We ran DFT-PBEsol on MgCu2TiO4 (space group I-4) and found that its formation energy from the elements is -1.91 eV atom⁻¹.
We ran MACE-MPA-0 (machine-learned potential) on Ga$_2$NiCo (space group P4/mmm) (P4/mmm order with 11% unlike pairs) and found that its formation energy from the elements is -0.33 eV atom⁻¹.
When ZnCdNa$_2$F$_6$ (space group Fm$\bar{3}$m) is calculated with DFT-HSE06, the formation energy from the elements is -2.47 eV atom⁻¹.
We ran DFT-PBEsol on CdU (space group P4/mmm) and found that its formation energy from the elements is 0.28 eV atom⁻¹.
When Ni$_2$MoSi$_2$ (space group I4/mmm) is calculated with DFT-r2SCAN, the formation energy from the elements is -0.36 eV atom⁻¹.
We ran SevenNet-0 (machine-learned potential) on In$_3$PtZr$_4$ (space group P4/mmm) and found that its formation energy from the elements is -0.49 eV atom⁻¹.
When Sc$_2$Pb$_2$O$_5$ (space group P4/mmm) is calculated with DFT-r2SCAN, the formation energy from the elements is -2.49 eV atom⁻¹.
When Sb$_2$OS$_2$ (space group C2/m) is calculated with r²SCAN+D4 (remark: doubtful: it includes the strain energy of another functional's geometry), the formation energy from the elements is -0.75 eV atom⁻¹.
We ran DFT-r2SCAN on TiTaMn4 (space group P-3m1) (remark: doubtful: it includes the strain energy of another functional's geometry) and found that its formation energy from the elements is -0.04 eV atom⁻¹.
When Al$_3$Pt$_2$Co$_3$ (space group R$\bar{3}$m) is calculated with SCAN+rVV10 (remark: doubtful: it includes the strain energy of another functional's geometry), the formation energy from the elements is -0.55 eV atom⁻¹.
We ran RPA@r²SCAN on LiSrP (space group P6$_3$/mmc) (remark: doubtful: it includes the strain energy of another functional's geometry) and found that its formation energy from the elements is -1.15 eV atom⁻¹.
We ran DFT-r2SCAN on GaZnTi (space group P6$_3$/mmc) and found that its formation energy from the elements is -0.39 eV atom⁻¹.
We ran AM05 on Al$_4$CuNiCo$_2$ (space group Amm2) (remark: doubtful: it includes the strain energy of another functional's geometry) and found that its formation energy from the elements is -0.53 eV atom⁻¹.
When MoCu$_2$Cl$_6$ (space group R$\bar{3}$) is calculated with DFT (LDA) (remark: doubtful: it includes the strain energy of another functional's geometry), the formation energy from the elements is -0.90 eV atom⁻¹.
We ran DFT-r2SCAN on BePbPSb (space group Cc) and found that its formation energy from the elements is -0.01 eV atom⁻¹.
When Fr3HCl2 (space group P-3m1) is calculated with DFT-HSE06, the formation energy from the elements is -1.37 eV atom⁻¹.
When AlCuSTe (space group P1) is calculated with DFT-r2SCAN, the formation energy from the elements is -0.59 eV atom⁻¹.
When Cu$_2$TeS (space group Cmc2$_1$) is calculated with DFT-PBEsol, the formation energy from the elements is -0.03 eV atom⁻¹.
We ran SevenNet-0 (machine-learned potential) on Co$_3$Ti$_3$GeSi$_2$ (space group P$\bar{6}$) and found that its formation energy from the elements is -0.78 eV atom⁻¹.
When Pt$_5$IrWTa (space group Amm2) is calculated with PET-OMat-S (machine-learned potential), the formation energy from the elements is -0.46 eV atom⁻¹.
When CaSrSTe (space group R3m) is calculated with PET-MAD-S 1.6+D3(BJ) (machine-learned potential), the formation energy from the elements is -2.26 eV atom⁻¹.
We ran LAK on Ti6Al2C (space group Fm-3m) (remark: doubtful: it includes the strain energy of another functional's geometry) and found that its formation energy from the elements is -0.43 eV atom⁻¹.
We ran GAM on Ga$_2$Co$_4$Y$_2$La (space group C2/m) (remark: doubtful: it includes the strain energy of another functional's geometry) and found that its formation energy from the elements is -0.11 eV atom⁻¹.
We ran DFT-r2SCAN on Rh$_6$CoTa (space group P4/mmm) and found that its formation energy from the elements is -0.28 eV atom⁻¹.
When Ni$_3$PdSi$_2$ (space group P$\bar{6}$m2) is calculated with TM (remark: doubtful: it includes the strain energy of another functional's geometry), the formation energy from the elements is -0.50 eV atom⁻¹.
When Cu$_9$Au$_2$PtNi$_3$ (space group Cm) is calculated with DFT-r2SCAN (remark: doubtful), the formation energy from the elements is 0.09 eV atom⁻¹.
When Sn$_2$Cu$_5$Ag (space group Pmm2) is calculated with DFT-r2SCAN, the formation energy from the elements is 0.06 eV atom⁻¹.
When Mo$_2$WTe$_6$ (space group P$\bar{6}$m2) is calculated with vdW-DF3-opt1, the formation energy from the elements is -0.15 eV atom⁻¹.
We ran optB88-vdW on V$_2$NbGe$_6$ (space group C222) (remark: doubtful: it includes the strain energy of another functional's geometry) and found that its formation energy from the elements is -0.14 eV atom⁻¹.
When AgCaSb (space group P$\bar{6}$m2) is calculated with PET-MAD-S 1.6 (machine-learned potential), the formation energy from the elements is -0.76 eV atom⁻¹.
When Ga$_4$Ta$_3$ (space group Immm) is calculated with BEEF-vdW, the formation energy from the elements is -0.03 eV atom⁻¹.
We ran DFT-r2SCAN on Sn$_2$InPd$_3$ (space group P6$_3$/mmc) and found that its formation energy from the elements is -0.44 eV atom⁻¹.